DFT results

Compound  Space group  System  Method  Remark  Calculated band gap [eV]
LuYCs<sub>2</sub>S<sub>4</sub>  #164  keeping the Cs<sub>2</sub>LaLuS<sub>4</sub> lattice  LDA  -  2.1
CSi<sub>5</sub>  #44  -  HSE06  doubtful  0.3